According to r2SCAN+rVV10, trigonal Ag2Cl9HgRb3 in P-3m1 has a states at the Fermi level per eV per atom of its element (Ag 4d) of 0.51, a states at the Fermi level per eV per atom of its element (Hg 5d) of 0.079 and a states at the Fermi level per eV per atom of its element (Cl 3p) of 0.22.
At the r2SCAN level, orthorhombic Ir2RuW in Ama2 shows a states at the Fermi level per eV per atom of its element (W 5d) of 0.24, a states at the Fermi level per eV per atom of its element (Ru 4d) of 0.45 and a states at the Fermi level per eV per atom of its element (Ir 5d) of 0.36.
According to r2SCAN+rVV10, K2TlTe2 in Ibam has a states at the Fermi level per eV per atom of its element (Tl 6s) of 0.48, a states at the Fermi level per eV per atom of its element (Tl 6p) of 0.019, a states at the Fermi level per eV per atom of its element (Te 5s) of 0.004 and a states at the Fermi level per eV per atom of its element (Te 5p) of 0.58.
According to r2SCAN, TbCoGa5 in P4/mmm has a states at the Fermi level per eV per atom of its element (Tb 5d) of 0.29, a states at the Fermi level per eV per atom of its element (Co 3d) of 0.50, a states at the Fermi level per eV per atom of its element (Ga 4s) of 0.030 and a states at the Fermi level per eV per atom of its element (Ga 4p) of 0.16.
According to r2SCAN, hexagonal BGe3Nb5 in P63/mcm has a states at the Fermi level per eV per atom of its element (Nb 4d) of 0.75, a states at the Fermi level per eV per atom of its element (Ge 4s) of 0.010, a states at the Fermi level per eV per atom of its element (Ge 4p) of 0.10 and a states at the Fermi level per eV per atom of its element (B 2p) of 0.13.
At the r2SCAN level, VMo2Ge in P42/mmc shows a states at the Fermi level per eV per atom of its element (V 3d) of 0.82, a states at the Fermi level per eV per atom of its element (Mo 4d) of 0.48, a states at the Fermi level per eV per atom of its element (Ge 4s) of 0.010 and a states at the Fermi level per eV per atom of its element (Ge 4p) of 0.089.
At the r2SCAN level, Ta4CoRh in P4/mcc shows a states at the Fermi level per eV per atom of its element (Ta 5d) of 0.70, a states at the Fermi level per eV per atom of its element (Co 3d) of 0.42 and a states at the Fermi level per eV per atom of its element (Rh 4d) of 0.23.
According to r2SCAN, Mg14ZrAl in Amm2 has a states at the Fermi level per eV per atom of its element (Zr 4d) of 1.67 and a states at the Fermi level per eV per atom of its element (Al 3p) of 0.33.
According to r2SCAN, tetragonal AlBaGe2Zn in I-4m2 has a states at the Fermi level per eV per atom of its element (Ba 5d) of 0.23, a states at the Fermi level per eV per atom of its element (Zn 3d) of 0.020, a states at the Fermi level per eV per atom of its element (Al 3p) of 0.079, a states at the Fermi level per eV per atom of its element (Ge 4s) of 0.031 and a states at the Fermi level per eV per atom of its element (Ge 4p) of 0.55.
At the r2SCAN level, orthorhombic CuNi5Pd6 in Immm shows a states at the Fermi level per eV per atom of its element (Ni 3d) of 1.62, a states at the Fermi level per eV per atom of its element (Pd 4d) of 0.63 and a states at the Fermi level per eV per atom of its element (Cu 3d) of 0.26.
According to r2SCAN, orthorhombic Cu3SiSr2 in Pmm2 has a states at the Fermi level per eV per atom of its element (Sr 4d) of 0.56, a states at the Fermi level per eV per atom of its element (Cu 3d) of 0.13 and a states at the Fermi level per eV per atom of its element (Si 3p) of 1.07.
According to r2SCAN, orthorhombic Fe4Ge6Sc in Fmm2 has a states at the Fermi level per eV per atom of its element (Sc 3d) of 0.075, a states at the Fermi level per eV per atom of its element (Fe 3d) of 0.24, a states at the Fermi level per eV per atom of its element (Ge 4s) of 0.003 and a states at the Fermi level per eV per atom of its element (Ge 4p) of 0.029.